HSE06-D3(BJ)//r2SCAN+rVV10 with a CCSD(T) cluster correction predicts that the etch step (*Si)SiF3 + HF(g) + HF(g) → *SiH + HF(g) + SiF4(g) (HF breaking the last Si-Si back bond, with a second HF as the proton's relay; once the site has reacted with 2 HF) on H-covered Si(110) with one adatom bound to each topmost Si (1.25 nm² surface cell) (remark: r2SCAN+rVV10 missed its lab check on barriers; may include the relief of strain in an etched pit) has a reverse energy barrier ΔE‡ relative to an intermediate of 4.75 eV. r2SCAN+rVV10 gives the reaction O-Mg(C5H5)* + NH3 → O-Mg(NH2)* + CpH (co-reactant's ligand exchange; following O-H* + MgCp2 → O-Mg(C5H5)* + CpH; the grafted Mg is bonded to one O and one OH of the surface) on α-cristobalite SiO2(101) surface with a single-silanol density of 4.9 nm⁻² (1.63 nm² surface cell) (remark: this method missed its lab check on barriers; other bonds change too) a reverse barrier from the adsorbed products of 1.48 eV.